First-principles data

According to r²SCAN on r²SCAN+rVV10 geometries, an O atom (in OH; bonded to H, and to 3 Mo of the surface) of reacted H2O (split into OH (on Mo) and H (on Mo)) on bare Mo(110) (coverage 0.89 per nm²) (remark: other products may be lower) has a ground-state Bader charge of O of -1.33 e, a Bader charge on O in the core-hole state, including the charge of the hole of -0.93 e and an increase in the adsorbate's Bader electron population with the core hole (an overestimate of the charge transfer) of 0.45.